DFT results

ScAl3 (space group Pm-3m), L1_2, 4 GPa constant pressure, shear in the [11-2] direction on the (111) plane, other stress components relaxed, stress and strain referenced to the state under pressure by r2SCAN → strain perpendicular to the slip plane at a shear strain of 1.4% 0.0 %, strain perpendicular to the slip plane at a shear strain of 3.5% 0.1 %, strain perpendicular to the slip plane at a shear strain of 7% 0.4 %, strain perpendicular to the slip plane at a shear strain of 10.5% 1.0 %, strain perpendicular to the slip plane at a shear strain of 14% 1.9 %, strain perpendicular to the slip plane at a shear strain of 17.5% 2.7 %
AlTi2C (space group P63/mmc), Mₙ₊₁AXₙ structure, (10-10) plane sheared along [-12-10], remaining stresses relaxed to zero by r2SCAN → strain perpendicular to the slip plane at a shear strain of 1.4% 0.0 %, strain perpendicular to the slip plane at a shear strain of 3.5% 0.1 %, strain perpendicular to the slip plane at a shear strain of 7% 0.3 %, strain perpendicular to the slip plane at a shear strain of 10.5% 0.7 %, strain perpendicular to the slip plane at a shear strain of 14% 1.3 %, strain perpendicular to the slip plane at a shear strain of 17.5% 1.9 %
BeSe (space group F-43m), under (111)[-1-12] shear, all other stress components relaxed by r2SCAN → strain perpendicular to the slip plane at a shear strain of 21% 2.2 %, strain perpendicular to the slip plane at a shear strain of 24.5% 3.1 %, strain perpendicular to the slip plane at a shear strain of 28% 4.5 %, strain perpendicular to the slip plane at a shear strain of 29.8% 5.5 %, strain perpendicular to the slip plane at a shear strain of 30.6% 6.1 %, strain perpendicular to the slip plane at a shear strain of 31.5% 7.6 %
InAs (space group F-43m), stretched equally in all directions within (111), thickness unconstrained by r2SCAN → ε⊥ at biaxial strain ε∥ = 12% -5.8 %, ε⊥ at biaxial strain ε∥ = 14% -6.5 %, ε⊥ at biaxial strain ε∥ = 16% -7.3 %, ε⊥ at biaxial strain ε∥ = 18% -8.1 %, ε⊥ at biaxial strain ε∥ = 20% -8.6 %, ε⊥ at biaxial strain ε∥ = 22% -9.2 %
Rh (space group Fm-3m), under (110)[1-10] shear, all other stress components relaxed by r2SCAN (remark: run without spin, though a magnetic state lies lower at the highest stress; past the first instability in r2SCAN) → strain perpendicular to the slip plane at a shear strain of 17.5% -0.2 %, strain perpendicular to the slip plane at a shear strain of 21% -0.5 %, strain perpendicular to the slip plane at a shear strain of 22.5% -0.7 %, strain perpendicular to the slip plane at a shear strain of 24.5% -1.0 %, strain perpendicular to the slip plane at a shear strain of 28% -2.5 %
Si3N4 (space group P31c), α-Si3N4-type, shear system (0001)[11-20], remaining stresses relaxed to zero by r2SCAN (remark: the indices depend on the axes' setting, which may be turned 180° about c from the usual one) → strain perpendicular to the slip plane at a shear strain of 1.4% 0.0 %, strain perpendicular to the slip plane at a shear strain of 3.5% 0.0 %, strain perpendicular to the slip plane at a shear strain of 7% -0.1 %, strain perpendicular to the slip plane at a shear strain of 10.5% -0.3 %, strain perpendicular to the slip plane at a shear strain of 14% -0.5 %, strain perpendicular to the slip plane at a shear strain of 17.5% -0.7 %
InP (space group F-43m), ordered substitutional alloy with C occupying 1/8 of the P sites, neutral In8P7C supercell, space group F-43m, (111)[11-2] shear, all other stress components relaxed by r2SCAN → strain perpendicular to the slip plane at a shear strain of 1.4% 0.0 %, strain perpendicular to the slip plane at a shear strain of 3.5% 0.0 %, strain perpendicular to the slip plane at a shear strain of 7% -0.1 %, strain perpendicular to the slip plane at a shear strain of 10.5% -0.2 %, strain perpendicular to the slip plane at a shear strain of 14% -0.3 %, strain perpendicular to the slip plane at a shear strain of 17.5% -0.5 %
CoSi2 (space group Fm-3m), fluorite structure, (110)[001] shear, other stress components relaxed by r2SCAN (remark: the structure may change to another form before the highest stress; past the first instability in r2SCAN) → strain perpendicular to the slip plane at a shear strain of 28% 4.8 %, strain perpendicular to the slip plane at a shear strain of 31.5% 5.2 %, strain perpendicular to the slip plane at a shear strain of 35% 5.5 %, strain perpendicular to the slip plane at a shear strain of 38.5% 5.4 %, strain perpendicular to the slip plane at a shear strain of 42% 0.7 %
NiAl (space group Pm-3m), in shear on (112) along [11-1], other stresses relaxed by r2SCAN (remark: past the first instability in r2SCAN) → strain perpendicular to the slip plane at a shear strain of 14% -1.4 %, strain perpendicular to the slip plane at a shear strain of 17.5% -1.1 %, strain perpendicular to the slip plane at a shear strain of 21% -0.4 %, strain perpendicular to the slip plane at a shear strain of 24.5% 0.6 %, strain perpendicular to the slip plane at a shear strain of 28% 2.0 %, strain perpendicular to the slip plane at a shear strain of 31.5% 3.5 %
SiO2 (space group P41212), α-cristobalite type, shear plane (010), shear direction [100], other stresses relaxed to zero by r2SCAN → strain perpendicular to the slip plane at a shear strain of 1.4% 0.0 %, strain perpendicular to the slip plane at a shear strain of 3.5% -0.1 %, strain perpendicular to the slip plane at a shear strain of 7% -0.3 %, strain perpendicular to the slip plane at a shear strain of 10.5% -0.6 %, strain perpendicular to the slip plane at a shear strain of 14% -1.1 %, strain perpendicular to the slip plane at a shear strain of 17.5% -1.8 %
Zr (space group P63/mmc), under (0001)[2-1-10] shear, all other stress components relaxed by r2SCAN → strain perpendicular to the slip plane at a shear strain of 1.4% 0.0 %, strain perpendicular to the slip plane at a shear strain of 3.5% 0.0 %, strain perpendicular to the slip plane at a shear strain of 7% 0.1 %, strain perpendicular to the slip plane at a shear strain of 10.5% 0.2 %, strain perpendicular to the slip plane at a shear strain of 14% 0.3 %, strain perpendicular to the slip plane at a shear strain of 15.8% 0.3 %
BAs (space group F-43m), under a constant hydrostatic pressure of 8 GPa, in shear on (111) along [11-2], other stresses relaxed, stress and strain counted from the hydrostatic state by r2SCAN → strain perpendicular to the slip plane at a shear strain of 42% 0.6 %, strain perpendicular to the slip plane at a shear strain of 45.5% 0.5 %, strain perpendicular to the slip plane at a shear strain of 49% 0.4 %, strain perpendicular to the slip plane at a shear strain of 52.5% 0.3 %, strain perpendicular to the slip plane at a shear strain of 56% 0.1 %
SrF2 (space group Fm-3m), fluorite structure, (111)[11-2] shear, other stress components relaxed by r2SCAN (remark: past the first instability in r2SCAN) → strain perpendicular to the slip plane at a shear strain of 24.5% 1.4 %, strain perpendicular to the slip plane at a shear strain of 28% 2.0 %, strain perpendicular to the slip plane at a shear strain of 31.5% 2.3 %, strain perpendicular to the slip plane at a shear strain of 32.4% 2.3 %, strain perpendicular to the slip plane at a shear strain of 33.2% 2.0 %, strain perpendicular to the slip plane at a shear strain of 35% 1.5 %
Al2Pt (space group Fm-3m), fluorite structure, (001)[110] shear, other stress components relaxed by r2SCAN (remark: past the first instability in r2SCAN) → strain perpendicular to the slip plane at a shear strain of 10.5% -1.2 %, strain perpendicular to the slip plane at a shear strain of 14% -2.2 %, strain perpendicular to the slip plane at a shear strain of 17.5% -3.6 %, strain perpendicular to the slip plane at a shear strain of 21% -5.2 %, strain perpendicular to the slip plane at a shear strain of 24.5% -6.9 %, strain perpendicular to the slip plane at a shear strain of 28% -8.6 %
Al3V (space group I4/mmm), D0₂₂, ideal shear in the (001)[010] system, relaxed (other stresses zero) by r2SCAN → strain perpendicular to the slip plane at a shear strain of 1.4% 0.0 %, strain perpendicular to the slip plane at a shear strain of 3.5% 0.1 %, strain perpendicular to the slip plane at a shear strain of 7% 0.4 %, strain perpendicular to the slip plane at a shear strain of 10.5% 1.0 %, strain perpendicular to the slip plane at a shear strain of 14% 1.6 %, strain perpendicular to the slip plane at a shear strain of 17.5% 2.4 %
AlN (space group P63mc), ordered alloy with O on 1 of 8 N sites, wurtzite structure, neutral Al8N7O cell of symmetry Cm, in shear on (10-10) along [-12-10], other stresses relaxed by r2SCAN (remark: the cell distorts with no load, and only one orientation of that was followed) → strain perpendicular to the slip plane at a shear strain of 1.4% 0.2 %, strain perpendicular to the slip plane at a shear strain of 3.5% 0.4 %, strain perpendicular to the slip plane at a shear strain of 7% 0.9 %, strain perpendicular to the slip plane at a shear strain of 10.5% 1.6 %, strain perpendicular to the slip plane at a shear strain of 14% 2.3 %, strain perpendicular to the slip plane at a shear strain of 17.5% 2.9 %